When an O atom (bonded to 2 In and 2 Zn; 3.73 Å from the defect) at an O vacancy (charge +2; the missing O was bonded to 1 In, 1 Ga and 2 Zn; nearest metals Ga at 2.0 Å, Zn at 2.1 Å, Zn at 2.2 Å, In at 2.4 Å and Ga at 3.5 Å) in amorphous InGaZnO4 is calculated with r2SCAN meta-GGA (remark: not checked against measurements; a learned potential made the glass; without the cell's charged background, about 0.2 eV higher per unit of positive charge; with the core hole its sign may differ), the ΔE_B(O 1s, initial state) with respect to the pristine-film O average is 0.71 eV and the initial-state ΔBE(O 1s) vs. the same atom without the defect is 0.10 eV.